Calculated properties

| Compound | System | Theory | Remark | Result |
|---|---|---|---|---|
| amorphous InGaZnO4 (cooled at 3 K/ps) | O atom (bonded to 2 In and 1 Ga; to 2 In, 1 Ga and 1 Zn without the defect; 2.96 Å from the defect) at interstitial H (charge -1; as H on metal; nearest metals Zn at 1.5 Å, Ga at 2.5 Å, Ga at 2.7 Å, In at 2.9 Å and Ga at 3.0 Å) | r2SCAN meta-GGA | such values missed their lab check; a learned potential made the glass; usually not the lowest form at this charge; includes a lasting rearrangement of the glass | quadrupole coupling C_Q of ¹⁷O 4.77 MHz; field-gradient asymmetry η 0.56 |
| dried amorphous SiO2, with strained, exposed Si and 1.4 free OH per nm² | reaction MoOCl4 → MoOCl4* (with its Mo=O added across a bond of the surface's Si, which opens), 1.45 nm² cell | HSE06-D3(BJ)//r2SCAN+rVV10 | r2SCAN+rVV10 missed its lab check on barriers; one patch of a glass that a learned potential made; the slab has a lower form | activation barrier (from the adsorbed state) 0.53 eV; transition-state energy (relative to the separated reactants) -0.39 eV |